* Co-for-Rh substitution at the Σ5 (310)[001] symmetric tilt grain boundary in RhAl of CsCl type, Γ = 1/0.84 atoms/nm²: DFT-r2SCAN (remark: not checked against measurements) segregation energy from a substitutional site in bulk RhAl (negative if bound) (most stable site) -0.14 eV